We ran r2SCAN meta-GGA on the (110) surface of YAlC [Cmcm] (16.2 Å film) and found that its work function is 3.23 eV.
We ran GGA-PBEsol on a SrFeB(100) slab [P4/nmm, tetragonal] (7.4 Å film) and found that its work function is 3.09 eV.
When the (100) surface of Pd2Au6Al [C2/m] (21.1 Å film) is calculated with HISS, the work function is 4.89 eV.
We ran r2SCAN meta-GGA on the (010) surface of FeGaGe [Fddd] (8.5 Å film) and found that its work function is 4.18 eV.